CaPt₃SrZn (R3m, No. 160), under 10 GPa by revTPSS → density of states within about 0.2 eV of the Fermi energy 0.264 states/eV per atom
Ag₂HgOSiTe₃ (Cm, No. 8) by r2SCAN → lowest optical-branch frequency at the BZ center (negative for an imaginary mode) 15.61 cm⁻¹
GeTa₂V₃ (R3̄m, No. 166) by r2SCAN → ρph(300 K) in the ab plane 78.06 μΩ cm, phonon resistivity ρph parallel to c at T = 300 K 64.03 μΩ cm, λe-ph 0.666, conduction-electron mean free path at 300 K 2.096 nm
Al₃CuIr (I4mm, No. 107) by mBEEF → enthalpy of formation -0.51 eV/atom